Q: What does DD-r2SCANH with spin-orbit coupling give for Al2CuPN4 in I-42m, tetragonal?
A: The Eg^dir − Eg (DD-r2SCANH) is 1.04 eV.